formula	symmetry	system	experimental value	method	remark	result
NiAgCu2	P-3m1	-	-	MACE-MPA-0 (machine-learned potential)	-	atomic volume 13.4 Å³ per atom
full-Heusler TiRu$_{2}$Al	-	-	-	r2SCAN+SOC	doubtful: it includes the strain energy of another functional's geometry	formation energy per atom -0.83 eV/atom
δ-HfN	-	(110) facet, 4.8 Å thick	-	DFT-PBE	-	mean NN distance 2.215 Å; slab thickness between the outermost nuclei 3.062 Å; smallest interatomic separation 2.213 Å
Al$_{2}$Ga$_{2}$MgZnO$_{8}$	Imm2	-	-	DFT-PBEsol	doubtful	directionally averaged hole effective mass (harmonic mean) 2.011 m0
CrReO$_{4}$	P$\bar{4}$3m	N at the O position (NO), 12.5% N substitution	-	DFT-PBEsol	doubtful: the moment doesn't fit the electron count, so bands are partly filled on this k-mesh	net μ$_{spin}$ per cell 8.883 μ_B; highest spin magnetic moment among all atomic sites 2.887 μ_B
C	-	O on a lattice site (OC) in a sheet, 1 in every 32 substituted	-	DFT-PBEsol	-	cell parameter a 2.460 Å; thickness between the outermost atoms 0.000 Å; mean distance between the dopant and its 3 nearest neighbours 1.478 Å; relative variation of the area per atom -0.068 %
KMgAs	P4/nmm	(100) facet, 11.4 Å thick	-	GLLB-SC	-	theoretical minimum direct energy gap 2.815 eV
LaSO	Cmce	(110) surface, 8.1 Å film	-	PBE0@PBE	-	IP 4.75 eV
Co3Pt2Ni3	Pmmm	Mn substituting for Co (next to 2 Co, 6 Ni and 4 Pt), 1 in 12	-	DFT-PBEsol	-	energy of substitution -0.34 eV
Gd$_{2}$O$_{2}$Se	I4/mmm	(101) facet, 3.6 Å thick	-	DFT-PBEsol	-	IP 4.35 eV
Mg$_{2}$GeO$_{4}$	Fd$\bar{3}$m	neutral missing Ge atom (VGe), 28-atom supercell	-	BLYP+D3	-	net μ$_{spin}$ per cell 4 μ_B
monoclinic Br3Cl3Ru2	Pm, No. 6	neutral Cl vacancy (site 4 of 6), 32-atom cell, μi = μi(pure element)	-	PET-MAD-S 1.6 (machine-learned potential)	doubtful: it includes the strain energy of another functional's geometry	E$_{form}$ 2.57 eV
LiAlS$_{2}$	P3m1	-	-	DFT-r2SCAN	-	theoretical minimum direct energy gap 2.128 eV
Li$_{3}$Cl$_{2}$Br	C2/m	Se at the Br position (SeBr), 1 in every 5 substituted	-	DFT-r2SCAN	-	cell parameter a 6.387 Å; cell parameter along the b axis 11.23 Å; cell parameter along the c axis 3.619 Å; mean distance between the dopant and its 6 nearest neighbours 2.677 Å; relative change in mean atomic volume 0.220 %
ordered Ga$_{0.5}$Al$_{0.5}$P	R3m	neutral Ga-on-P antisite (GaP) (next to 1 Al and 3 Ga), 28-atom simulation cell, with respect to the elemental phases	-	DFT-PBE	-	E$_{form}$ 2.96 eV
TiMoCo	Ima2	(010) surface, 5.8 Å film	-	MACE-MPA-0 (machine-learned potential)	-	E$_{surf}$ 2.52 J/m^2
WS$_{2}$	-	neutral missing S atom (VS) in a sheet, 36-atom supercell	-	DFT-PBEsol	-	CBM depth below vacuum 4.42 eV
Sn$_{3}$PbS$_{4}$	Pm$\bar{3}$m	-	-	SevenNet-l3i5 (machine-learned potential)	-	atomic volume 25.4 Å³ per atom
ordered Hf$_{0.5}$Zr$_{0.5}$N	P4/mmm	(110) facet, 4.6 Å thick	-	DFT-PBEsol	doubtful: it includes the strain energy of another functional's geometry	E$_{surf}$ 1.74 J/m^2
TaSbO$_{5}$	Pm	Sn at the Sb position (SnSb), 1 in every 4 substituted	-	DFT-PBE	-	cell parameter a 3.906 Å; cell parameter along the b axis 3.891 Å; cell parameter along the c axis 6.874 Å; mean distance between the dopant and its 6 nearest neighbours 2.063 Å; relative change in mean atomic volume 1.383 %
LiSbTe2	P-421m	(100) surface, 7.3 Å film	-	DFT-HSE06	-	theoretical minimum direct energy gap 1.455 eV
Ba$_{2}$ScSbO$_{6}$	P4/mmm	neutral interstitial O (O$_\text{i}$), 40-atom supercell	-	DFT-PBE	-	greatest distance moved by any host atom 0.581 Å
NbP	I41md	W substituting for Nb, 1 in 18	-	DFT-PBE	doubtful: it includes the strain energy of another functional's geometry	energy of substitution 1.07 eV
rocksalt TiC	Fm$\bar{3}$m	(001) facet, 12.9 Å thick	TiC (Fm-3m): mean surface energy 1.19 J/m² (polycrystal)	SevenNet-0 (machine-learned potential)	-	E$_{surf}$ 1.94 J/m^2